Calculated properties

formula  space group  method  volume [Å³/atom]
cubic NaGdTe₂  Fd3̄m, #227  PBE+U  32.5
WS3  Pm-3m  PET-OMAD-S (machine-learned potential)  25.0